N-type carriers in Bi2MgO4 (C2/m) was studied in HSE06 + spin-orbit coupling, where its S (300 K, doping 1e+18 cm⁻³) equals -432 uV/K, its S (300 K, doping 1e+19 cm⁻³) equals -239 uV/K and its S (300 K, doping 1e+20 cm⁻³) equals -83 uV/K.